DFT results

| compound | space group | method | remark | net moment [μB per atom] |
|---|---|---|---|---|
| Nb$_4$Ta$_4$TiHfSe$_{16}$ | P3m1 | optB88-vdW | the magnetic order is undecided | 0.01 |
| SrHf2CoP4 | P21/m | r²SCAN | - | 0.00 |
| Cu$_3$As$_2$ | C2/m | r2SCAN+rVV10 | - | 0.00 |
| FeHoC$_2$ | Amm2 | r²SCAN | 4f moments left out | 0.00 |
| Au$_2$Si$_3$Bi | P6$_3$/mmc | r²SCAN | - | 0.00 |
| Ca$_5$GeP$_2$ | C2 | r²SCAN | - | 0.00 |
| Y2MgCrC2N2 | P63/mmc | PBEsol | - | 0.00 |
| HfAg$_2$SiO$_5$ | Cmcm | r²SCAN | - | 0.00 |